{"compound": "BiCuSeO", "space_group": "P4/nmm", "system": "(100) surface, 7.8 Å film", "method": "r2SCAN meta-GGA", "mean nearest-neighbor separation [Å]": 2.266, "separation of the film's two opposite outermost atomic planes [Å]": 6.014, "minimum interatomic distance [Å]": 2.118}